{"formula": "MgAl2S2Se2", "sg": "I4_1md", "xc": "DFT-PBEsol", "ΔEf [eV per atom]": -1.08}
{"formula": "Eu2Co14Al3", "sg": "R-3m", "xc": "PBE+U", "ΔEf [eV per atom]": -0.05}
{"formula": "ZrMoN2", "sg": "R-3m", "xc": "PET-OMAD-S (machine-learned potential)", "ΔEf [eV per atom]": -1.13}
{"formula": "Ge4Si", "sg": "C2/m", "xc": "PW91", "remark": "doubtful: it includes the strain energy of another functional's geometry", "ΔEf [eV per atom]": 0.02}
{"formula": "β-YDS", "xc": "AM05", "ΔEf [eV per atom]": -3.24}
{"formula": "rock-salt bismuth monoselenide", "xc": "MACE-MPA-0 (machine-learned potential)", "remark": "doubtful: it includes the strain energy of another functional's geometry", "ΔEf [eV per atom]": -0.17, "expt.": "BiSe (P-3m1): formation enthalpy = -46.1 kJ/mol (298.15 K)"}
{"formula": "TaNbCN", "sg": "P4/mmm", "xc": "DFT-PBE", "ΔEf [eV per atom]": -0.79}
{"formula": "In4GaAlSb6", "sg": "P3m1", "xc": "PET-MAD-S 1.6 (machine-learned potential)", "ΔEf [eV per atom]": -0.21}